[r²SCAN] YZr2Zn [P4mm]: computed bandgap energy = 0.00 eV
[DD-RSH-CAM] MgHfTiO5 [Cmc21]: computed bandgap energy = 6.54 eV